| Formula | System | Theory | Remark | Result |
|---|---|---|---|---|
| O3≡Si• dangling bond near the SiO2/Si0.75Ge0.25(001) interface, with the Si0.75Ge0.25 pseudomorphically strained to Si | 3.6 Å into the amorphous SiO2 from interface 2, total charge 0, reaction: Si• + H2S → Si-SH + H | r²SCAN+rVV10 | one path at one site in one model; not checked against measurements | energy of the initial state relative to the neutral dangling bond alone and H2S in the gas -0.44 eV; energy of the transition state relative to the neutral dangling bond alone and H2S in the gas -0.29 eV; energy of the final state relative to the neutral dangling bond alone and H2S in the gas -0.37 eV |
| unsaturated bond on a Ga atom bonded to three N atoms, close to the interface of SiO2 on the polar faces of GaN | 0.7 Å into the GaN from interface 1, the Ga face, (0001), of GaN against SiO2, total charge 0, reaction: among the atoms of Ga• + H2S, a step that breaks Ga-O, Ga-O and S-H and forms Ga-H and Ga-S | RPBE | one path at one site in one model; not checked against measurements | energy of the initial state relative to the neutral dangling bond alone and H2S in the gas 1.64 eV; energy of the final state relative to the neutral dangling bond alone and H2S in the gas 0.61 eV |
| an As dangling bond (backed by one As, one Ga and one In) near the interface of Al2O3 on As-terminated In0.5Ga0.5As(001) | 1.4 Å into the In0.5Ga0.5As from interface 2, the lower As-terminated (001) face of In0.5Ga0.5As against Al2O3, total charge 0, reaction: among the atoms of As• + H2S, a step that forms As-S | hybrid DFT (HSE06) | one path at one site in one model; the start was held apart, and is no minimum; not checked against measurements | energy of the initial state relative to the neutral dangling bond alone and H2S in the gas 0.07 eV |